crystal  symmetry  system  theory  remark  result
wurtzite AlN  P63mc  Ca on Al's site next to interstitial H, net spin 0 μB at charge 0 and 1 μB at charge -1, in a metastable form at charge -1  HSE  one charge is never the lowest (negative U); one vibration describes it poorly; from an extrapolated curve; such values missed their lab check  mean number of phonons emitted (Huang–Rhys factor) on relaxing in charge state -1 from the charge 0 geometry 23
4H-SiC  P63mc  B on C's site next to interstitial H, on the quasi-cubic site of C, net spin 1 μB at charge -1 and 0 μB at charge -2  r²SCAN  one charge is never the lowest (negative U); the pair isn't bound at some charges; one vibration describes it poorly; from an extrapolated curve; such values missed their lab check  mean number of phonons emitted (Huang–Rhys factor) on relaxing in charge state -2 from the charge -1 geometry 17
gallium(III) phosphide  -  point defect P<sub>Ga</sub>, net spin 1 μB at charge +1 and 0 μB at charge 0  DD-r2SCAN  one vibration describes it poorly; from an extrapolated curve; such values missed their lab check  mean number of phonons emitted (Huang–Rhys factor) on relaxing in charge state +1 from the charge 0 geometry 56
β-silicon nitride  -  H<sub>i</sub>–C<sub>N</sub> pair, on the N site with 3 Si neighbours at a mean 1.73 Å, net spin 0 μB at charge +2 and 1 μB at charge +1, in a metastable form at charge +1  HSE  a lower electronic state was found; one charge is never the lowest (negative U); the pair isn't bound at some charges; one vibration describes it poorly; such values missed their lab check  mean number of phonons emitted (Huang–Rhys factor) on relaxing in charge state +2 from the charge +1 geometry 18; effective mode energy in charge state +2, one-dimensional +2/+1 configuration coordinate 72 meV; mean number of phonons emitted (Huang–Rhys factor) on relaxing in charge state +1 from the charge +2 geometry 69; effective mode energy in charge state +1, one-dimensional +2/+1 configuration coordinate 46 meV; luminescence band width at 0 K for capture of an electron by the defect with charge +2 0.75 eV
germanium  -  C<sub>Ge</sub>–C<sub>Ge</sub> pair, net spin 0 μB at charge 0 and 1 μB at charge -1  HISS  a lower electronic state was found; the pair isn't bound at some charges; one vibration describes it poorly; from an extrapolated curve; such values missed their lab check  mean number of phonons emitted (Huang–Rhys factor) on relaxing in charge state -1 from the charge 0 geometry 96
monoclinic hafnium dioxide  P2<sub>1</sub>/c  H<sub>i</sub>–W<sub>Hf</sub> pair, net spin 2 μB at charge +1 and 1 μB at charge 0, in a metastable form at charge +1  HISS  one vibration describes it poorly; such values missed their lab check  mean number of phonons emitted (Huang–Rhys factor) on relaxing in charge state +1 from the charge 0 geometry 33; effective mode energy in charge state +1, one-dimensional +1/0 configuration coordinate 107 meV; mean number of phonons emitted (Huang–Rhys factor) on relaxing in charge state 0 from the charge +1 geometry 27; effective mode energy in charge state 0, one-dimensional +1/0 configuration coordinate 91 meV
wurtzite ZnO  P63mc  As on O's site, net spin 0 μB at charge +5 and 1 μB at charge +4, in a metastable form at charge +5  DD-r2SCAN  it has rearranged away from the named sites; one charge is never the lowest (negative U); the same atoms are lower as another defect; an unsure charge correction; one vibration describes it poorly; from an extrapolated curve; such values missed their lab check  mean number of phonons emitted (Huang–Rhys factor) on relaxing in charge state +4 from the charge +5 geometry 110
gallium(III) nitride  -  H<sub>i</sub>–F<sub>i</sub> pair, net spin 0 μB at charge +2 and 1 μB at charge +1  HISS  the same atoms are lower as another defect; a lower electronic state was found; it has rearranged away from the named sites; one vibration describes it poorly; from an extrapolated curve; such values missed their lab check  mean number of phonons emitted (Huang–Rhys factor) on relaxing in charge state +1 from the charge +2 geometry 140
dicopper oxide  Pn-3m  point defect H<sub>i</sub>, net spin 0 μB at charge +1 and 1 μB at charge 0, in a metastable form at charge 0  HISS  one vibration describes it poorly; such values missed their lab check  mean number of phonons emitted (Huang–Rhys factor) on relaxing in charge state +1 from the charge 0 geometry 44; effective mode energy in charge state +1, one-dimensional +1/0 configuration coordinate 16 meV; effective mode energy in charge state 0, one-dimensional +1/0 configuration coordinate 12 meV; PL band width W(0 K) for hole capture by the 0 state 0.15 eV
hexagonal lanthanum(III) oxide  P-3m1  point defect Ge<sub>La</sub>, net spin 0 μB at charge -1 and 1 μB at charge -2  HSE  one charge is never the lowest (negative U); one vibration describes it poorly; from an extrapolated curve; such values missed their lab check  mean number of phonons emitted (Huang–Rhys factor) on relaxing in charge state -2 from the charge -1 geometry 97
alpha-quartz silicon dioxide  P3<sub>2</sub>21  H<sub>i</sub>–C<sub>Si</sub> pair, net spin 0 μB at charge +1 and 1 μB at charge 0, in a metastable form at charge 0  HSE  one charge is never the lowest (negative U); one vibration describes it poorly; such values missed their lab check  mean number of phonons emitted (Huang–Rhys factor) on relaxing in charge state +1 from the charge 0 geometry 39; effective mode energy in charge state +1, one-dimensional +1/0 configuration coordinate 67 meV; mean number of phonons emitted (Huang–Rhys factor) on relaxing in charge state 0 from the charge +1 geometry 27; effective mode energy in charge state 0, one-dimensional +1/0 configuration coordinate 70 meV; PL band width W(0 K) for hole capture by the 0 state 0.81 eV
indium(III) phosphide  -  point defect In<sub>P</sub>, net spin 0 μB at charge +4 and 1 μB at charge +3  DD-r2SCAN  one charge is never the lowest (negative U); one vibration describes it poorly; such values missed their lab check  mean number of phonons emitted (Huang–Rhys factor) on relaxing in charge state +4 from the charge +3 geometry 49; effective mode energy in charge state +4, one-dimensional +4/+3 configuration coordinate 11 meV; mean number of phonons emitted (Huang–Rhys factor) on relaxing in charge state +3 from the charge +4 geometry 67; effective mode energy in charge state +3, one-dimensional +4/+3 configuration coordinate 8 meV
hafnium orthosilicate  I4<sub>1</sub>/amd  point defect Mn<sub>Hf</sub>, net spin 5 μB at charge +2 and 4 μB at charge +1  DD-r2SCAN  the spin is unsure; one vibration describes it poorly; from an extrapolated curve; such values missed their lab check  mean number of phonons emitted (Huang–Rhys factor) on relaxing in charge state +2 from the charge +1 geometry 53
beta-gallia  -  point defect Na<sub>Ga</sub>, on the Ga site with 6 O neighbours at a mean 2.00 Å, net spin 0 μB at charge 0 and 1 μB at charge -1  HSE  a lower electronic state was found; one vibration describes it poorly; from an extrapolated curve; such values missed their lab check  mean number of phonons emitted (Huang–Rhys factor) on relaxing in charge state -1 from the charge 0 geometry 120
sinoite (disilicon dinitride oxide)  -  point defect O<sub>N</sub>, net spin 0 μB at charge +1 and 1 μB at charge 0  HSE  one charge is never the lowest (negative U); one vibration describes it poorly; from an extrapolated curve; such values missed their lab check  mean number of phonons emitted (Huang–Rhys factor) on relaxing in charge state 0 from the charge +1 geometry 70
zinc-blende GaAs  F-43m  vacancy of As next to interstitial H, net spin 0 μB at charge +2 and 1 μB at charge +1, in a metastable form at charge +1  HSE  one charge is never the lowest (negative U); one vibration describes it poorly; such values missed their lab check  mean number of phonons emitted (Huang–Rhys factor) on relaxing in charge state +2 from the charge +1 geometry 44; effective mode energy in charge state +2, one-dimensional +2/+1 configuration coordinate 12 meV; mean number of phonons emitted (Huang–Rhys factor) on relaxing in charge state +1 from the charge +2 geometry 32; effective mode energy in charge state +1, one-dimensional +2/+1 configuration coordinate 13 meV; luminescence band width at 0 K for capture of an electron by the defect with charge +2 0.09 eV; PL band width W(0 K) for hole capture by the +1 state 0.18 eV